| crystal | space group | system | theory | remark | isotropic part of the manganese-55 hyperfine interaction [MHz] | dipolar part T of the ⁵⁵Mn hyperfine interaction (A∥ = a_iso + 2T) [MHz] |
|---|---|---|---|---|---|---|
| GaN | - | Mn-Li pair (Mn_Ga–Li_i), charge +1, spin 2, about C1 symmetry, nucleus: Mn with 4 N at 1.91 to 2.13 Å and 1 Li at 2.35 Å, part of the defect and with the most spin | r2SCAN on HSE06 geometries | transition-metal guests' couplings missed their lab check; the orbital term is left out, and may be large | -53.7 | 18.5 |
| hafnon (HfSiO4) | - | Mn on the Hf site (Mn_Hf), charge 0, spin 3/2, about C2v symmetry, nucleus: Mn with 6 O at 1.91 to 2.11 Å, part of the defect and with the most spin | DFT-HSE06 | transition-metal guests' couplings missed their lab check; the orbital term is left out, and may be large | -141 | 5.79 |
| hexagonal La2O3 | P-3m1 | Mn on La's site, charge +1, spin 3/2, about Cs symmetry, nucleus: Mn with 4 O at 1.76 to 1.83 Å, part of the defect and with the most spin | DFT-HSE06 | transition-metal guests' couplings missed their lab check; this charge is never the stable one; the orbital term is left out, and may be large | -111 | -9.81 |